Calculated properties

bulk ZnO (space group P63mc), etch reaction ZnO(s) + 2 HCl(g) + pyridine(g) → ZnCl2(py)(g) + H2O(g) (py = pyridine) / ωB97M-V//r2SCAN+rVV10 (remark: only r2SCAN+rVV10 has a lab check's verdict) / overall reaction energy per atom removed: -1.12 eV
(1̄11) surface of β-ZrF₄, reaction Zr* + 4 F* + CO(g) → Zr vacancy + ZrF4(CO)(g) at a top Zr atom (originally bonded to 6 F), 1.80 nm² cell / rev-vdW-DF2//r2SCAN+rVV10 (remark: not checked against measurements) / overall reaction energy per atom removed: 1.75 eV
α-AlF₃ (011̄2) surface with one additional AlF₃ unit on it, reaction Al* + 3 F* + 2 NH3(g) → AlF3(NH3)2(g) at the added Al atom (originally bonded to 5 F), 1.92 nm² cell / r2SCAN+rVV10 (remark: not checked against measurements) / overall reaction energy per atom removed: 0.67 eV
amorphous HfO2 with 6.7 F per nm², reaction Hf* + 4 F* + Ga(NMe2)3(g) → Hf vacancy + HfF3(NMe2)(g) + GaF(NMe2)2(g) at a top Hf atom (originally bonded to 5 F and 1 O), 1.19 nm² cell / ωB97M-V//r2SCAN+rVV10 (remark: r2SCAN+rVV10 missed its lab check on which materials etch; one patch of a glass that a learned potential made; the surface is metastable, as it has a lower form) / overall reaction energy per atom removed: 4.89 eV
HfF4(100) with one added HfF4 unit, reaction Hf* + 4 F* + 4 Al(CH3)3(g) → Hf(CH3)4(g) + 4 AlF(CH3)2(g) at the added Hf atom (originally bonded to 6 F), 1.52 nm² cell / HSE06-D3(BJ)//r2SCAN+rVV10 (remark: r2SCAN+rVV10 missed its lab check on which materials etch) / overall reaction energy per atom removed: 2.88 eV
δ-ZnCl₂ (100) slab, reaction Zn* + 2 Cl* + HNMe2(g) → Zn vacancy + ZnCl(NMe2)(g) + HCl(g) at a top Zn atom (originally bonded to 4 Cl), 1.82 nm² cell / RPBE//r2SCAN+rVV10 (remark: r2SCAN+rVV10 missed its lab check on which materials etch) / overall reaction energy per atom removed: 2.43 eV
(0001) facet of LaF₃, reaction La* + 3 F* + TMEDA(g) → La vacancy + LaF3(TMEDA)(g) (TMEDA = tetramethylethylenediamine) at a top La atom (originally bonded to 9 F), 1.33 nm² cell / HSE06-D3(BJ)//r2SCAN+rVV10 (remark: not checked against measurements) / overall reaction energy per atom removed: 4.11 eV
Y₂O₃ bulk phase (space group Ia-3), etch reaction 1/2 Y2O3(s) + 3 HCOOH(g) → Y(HCOO)3(g) + 1.5 H2O(g) / RPBE//r2SCAN+rVV10 (remark: only r2SCAN+rVV10 has a lab check's verdict) / overall reaction energy per atom removed: -0.11 eV